Computed values

We ran r2SCANh on As1 Ge1 P1 Zn1 [Cc, monoclinic] and found that its ΔEf is -0.27 eV per atom.